Calculated properties

compound & symmetry & system & method & remark & result \\
\hline
tetragonal NiPdLaSb2 & P4/nmm, #129 & (100) surface plane, 6.8 Å slab & r2SCAN+rVV10 & doubtful & DOS near E_F (about ±0.2 eV) 0.499 states/eV per atom \\
AlRh5 & - & (101) surface slab, approx. thickness: 11 Å, orientation: {331} (parent cubic basis), substitution: Co for outermost Rh & HSEsol & - & DOS near E_F (about ±0.2 eV) 0.555 states/eV per atom; spin polarisation of the electronic states near the Fermi level -5.62 %; highest spin moment of any atom 2.393 Bohr magnetons \\